Calculated properties

YSc5Ru4 (P4/mmm); r²SCAN; CIELAB lightness L*: 72; a* coordinate in CIELAB color space: -5; CIELAB b* (+ yellow, − blue): 1; CIELAB chroma: 5
K3FeAs2 (Ibam); r2SCAN+rVV10; convex hull distance ΔE_hull: 32 meV per atom; energy of cohesion: 2.74 eV per atom; density ρ: 3.02 g cm⁻³
CoRuAlSi (Pmmm); r²SCAN; second-order elastic constant C11: 401 GPa; second-order elastic constant C12: 154 GPa; second-order elastic constant C13: 160 GPa; second-order elastic constant C22: 435 GPa; second-order elastic constant C23: 131 GPa; second-order elastic constant C33: 394 GPa
KCrHfS4 (P2/m); r²SCAN; average Bader volume of K: 21.8 Å3; average Bader volume of Cr: 9.9 Å3; average Bader volume of Hf: 12.0 Å3; average Bader volume of S: 28.9 Å3